{"compound": "Bi4TeSe5", "space_group": "P-3m1, no. 164", "method": "a fit to the RPA's screening (on r2SCAN's bands)", "inverse screening length [Å⁻¹]": 1.16}
{"compound": "Sc2RuAl", "space_group": "Fm-3m", "system": "(311) surface", "method": "r²SCAN", "electron work function [eV]": 3.60}
{"compound": "Ba2Mg2Zn2B3As4N3", "space_group": "P-1, no. 2", "method": "r²SCAN", "shear modulus of elasticity [GPa]": 37, "Young's modulus [GPa]": 90}
{"compound": "YZrGa4", "space_group": "I-4m2, no. 119", "system": "pair: Y Zr", "method": "a learned potential, in random cells that it relaxed and DFT didn't", "chemical ordering energy from an ML potential on its own optimized structures, without DFT reoptimization [meV/atom]": -2}
{"compound": "BaMn3Co8Sn3As2", "space_group": "P4/mmm, no. 123", "method": "r²SCAN", "volume per atom [Å³ per atom]": 15.4}
{"compound": "(110)-oriented CsLiMoO4 surface", "space_group": "F-43m, no. 216", "method": "r2SCAN+rVV10", "γ_surf [J m-2]": 0.38}
{"compound": "Sr7Ru12O36(O2)2", "space_group": "P1, no. 1", "method": "r²SCAN", "formation energy [eV atom⁻¹]": -1.61}
{"compound": "LaTa3W3MoS14", "space_group": "P-6, no. 174", "system": "spin-unpolarized", "method": "r2SCAN+rVV10", "ρ [g cm⁻³]": 6.38, "cohesive energy [eV atom⁻¹]": 5.89}
{"compound": "wurtz-stannite Li2CdGeS4", "method": "r2SCAN+rVV10", "formation energy [eV atom⁻¹]": -1.00}
{"compound": "CuMnO2", "space_group": "Cmcm, no. 63", "method": "r2SCAN+U", "formation energy [eV atom⁻¹]": -1.50}
{"compound": "(010)-oriented HgZn34PtTe36 surface", "space_group": "Cm, no. 8", "method": "PET-MAD, on structures that it relaxed and DFT didn't", "remark": "on the HgZn4PtTe6 side of (010), nearest to Pt", "H2 dissociation barrier starting from the gas-phase molecule, with energies and relaxed structures from a machine-learned interatomic potential [eV]": 0.28, "dissociation barrier of adsorbed H2 (MLIP, on MLIP-relaxed structures) [eV]": 0.34, "H2 dissociation TS energy from a machine-learning potential on structures it optimized [eV]": 0.28}
{"compound": "Ba6PbCo2W3O18", "space_group": "P-3m1", "method": "HSE", "theoretical min. direct gap [eV]": 3.38}
{"compound": "ZnTe", "space_group": "F-43m, no. 216", "method": "the study of doping limits (r2SCAN, against HSE06's band edges)", "E_CBM − E_pin for n-type doping [eV]": 0.37, "p-type doping limit relative to the valence band maximum [eV]": -0.56}
{"compound": "Y7Bi3O10Cl10", "space_group": "Pm, no. 6", "method": "r²SCAN", "magnetic moment per atom [μB per atom]": 0.00}
{"compound": "BiCuSc2Mo6O24", "space_group": "P21", "method": "r²SCAN", "formation energy [eV atom⁻¹]": -2.19}
{"compound": "Ni4Pt2In2N", "space_group": "P4/mmm, no. 123", "method": "r²SCAN", "formation energy [eV atom⁻¹]": -0.22}
{"compound": "RbW2O6", "space_group": "Cmmm, no. 65", "method": "HSE", "magnetic moment per atom [μB per atom]": 0.00}
{"compound": "(201)-oriented LiTiV2N4 surface", "space_group": "Cmmm, no. 65", "method": "GGA-PBEsol", "electron work function [eV]": 3.75}
{"compound": "Nd3AsTe3", "space_group": "I4_132, no. 214", "method": "HSE", "remark": "4f levels left out", "theoretical energy band gap [eV]": 0.46}
{"compound": "Ba2Ag2ThTe5", "space_group": "C2/m, no. 12", "system": "elements: metals", "method": "r2SCAN+rVV10", "lowest E_f (antisite pair) [eV]": 1.04}
{"compound": "La25Ti", "space_group": "P6_3/m, no. 176", "method": "r²SCAN", "ρ [g cm⁻³]": 6.07, "cohesive energy [eV atom⁻¹]": 3.94, "density of states at the Fermi level [per eV per atom]": 1.17}
{"compound": "Pd3Bi", "space_group": "Pmma, no. 51", "method": "r²SCAN", "bulk modulus B_0 [GPa]": 138}
{"compound": "β-Mg3As2", "space_group": "P-3m1", "system": "no spin", "method": "r2SCAN+rVV10", "ρ [g cm⁻³]": 3.52, "cohesive energy [eV atom⁻¹]": 3.07, "measured": "Mg3As2 (D5_3, Ia-3): density 3.165 g/cm³"}
{"compound": "Zn2GeTe4", "space_group": "I-4", "system": "neutral Zn vacancy", "method": "r2SCAN+rVV10", "net moment change per monovacancy (ΔM_vac) [μB]": 2}
{"compound": "Y2NiS", "space_group": "Cmcm, no. 63", "system": "neutral S vacancy defect (Vac_S)", "method": "r²SCAN", "net moment change per monovacancy (ΔM_vac) [μB]": 0.00}
{"compound": "Mn3InB", "space_group": "Pm-3m, no. 221", "method": "r²SCAN", "maximum on-site magnetic moment [μB]": 3.20, "spontaneous magnetization [T]": 1.63, "magnitude of the spin polarization at the Fermi level [%]": 25, "magnetic energy difference ΔE = E_other − E_FM (lowest-energy other order) [meV per magnetic atom]": 63.3}
{"compound": "InS", "space_group": "P-6m2, no. 187", "method": "rev-vdW-DF2", "ρ [g cm⁻³]": 4.58, "energy relative to the most stable decomposition products [meV/atom]": 15, "measured": "InS (Pnnm): density 5.18 g/cm³"}
{"compound": "Mg3Pd2Te", "space_group": "I4/mmm", "method": "r²SCAN", "bulk modulus B_0 [GPa]": 26}
{"compound": "Pb3GeO5", "space_group": "Pmc2_1, no. 26", "method": "r²SCAN", "theoretical energy band gap [eV]": 2.42}
{"compound": "orthorhombic perovskite CdSnO3", "method": "r²SCAN", "magnetic moment per atom [μB per atom]": 0.00}
{"compound": "Mg6CoO7", "space_group": "R-3, no. 148", "method": "HSE", "volume per atom [Å³ per atom]": 9.3}
{"compound": "CuAg5Zn4Al2", "space_group": "Pmm2, no. 25", "method": "GGA-PBEsol", "magnetic moment per atom [μB per atom]": 0.00}